Simulation summary

At the DFT-r2SCAN level, erbium on the scandium site (site 2 of 2) in rhombohedral AlInSc2O6 in No. 146 (substituted fraction x = 1/8) shows a calculated occupied-unoccupied gap of 3.445 eV. At the DFT-PBEsol level, a neutral vacancy on the oxygen sublattice (site 4 of 5) in monoclinic Cd2SiMoO7 in No. 8 (pure-element reservoirs, 33-atom supercell) shows an energy of formation of 5.43 eV. At the SCC-DFTB (tight binding) level, Ag(110) (film thickness 8.6 Å) shows a surface energy per unit area of 1.24 J/m². Experimentally, Ag (Fm-3m) has a mean surface energy of 1.14 J/m² (crystal-vapour). According to SCAN, a tungsten substitutional in Mo (W doping level: 12.5%) has a D(E) averaged from about 0.4 eV below to about 0.4 eV above EF of 0.519 states/eV per atom.